DFT results

DD-PBE0 on HSE06 geometries predicts that W on Hf's site next to interstitial O in monoclinic HfO2 (space group P21/c) (charge +1, spin 1/2, about C1 symmetry, nucleus: Hf with 8 O at 2.02 to 2.48 Å, 2.17 Å from the atom with the most spin) (remark: this charge is never the stable one) has a site spin magnetisation (Voronoi-cell integration) of -0.013 electrons.